First-principles data

a free-standing (011) slab of polar orthorhombic (Pca21) HfO2 with 8 cation layers (c as the polar axis, 3 surface oxygen exchanged one-for-one for NH on each side per 37 Å² cell) was studied in r2SCAN+rVV10 (remark: not checked against measurements), where its spacing between cation layers 1 and 2 (counted from the polarization's positive face) equals 1.500 Å, its spacing between cation layers 2 and 3 (counted from the polarization's positive face) equals 1.860 Å, its spacing between cation layers 3 and 4 (counted from the polarization's positive face) equals 1.903 Å, its spacing between cation layers 4 and 5 (counted from the polarization's positive face) equals 1.707 Å, its spacing between cation layers 5 and 6 (counted from the polarization's positive face) equals 1.772 Å and its spacing between cation layers 6 and 7 (counted from the polarization's positive face) equals 1.863 Å.
Within r2SCAN+rVV10, a free-standing (112) film of 8 cation layers cut from tetragonal (P42/nmc) Hf0.5Zr0.5O2 (indexed on a 3.6 × 3.6 × 5.2 Å cell, Hf and Zr in alternate planes, with 5 H2O taken up on each face per 37 Å² cell) (remark: not checked against measurements; the film left that phase as it relaxed, and what it became depends on the search) is found to have a spacing between cation layers 1 and 2 (counted from the surface, mean of both faces) of 1.621 Å, a spacing between cation layers 2 and 3 (counted from the surface, mean of both faces) of 2.035 Å, a spacing between cation layers 3 and 4 (counted from the surface, mean of both faces) of 1.607 Å and a spacing between cation layers 4 and 5 (counted from the surface, mean of both faces) of 2.042 Å.
a free-standing (011) slab of monoclinic (P21/c) ZrO2 with 4 cation layers (bare surfaces) was studied in r2SCAN+rVV10 (remark: not checked against measurements), where its spacing between cation layers 1 and 2 (counted from the surface, mean of both faces) equals 1.219 Å and its spacing between cation layers 2 and 3 (counted from the surface, mean of both faces) equals 2.407 Å.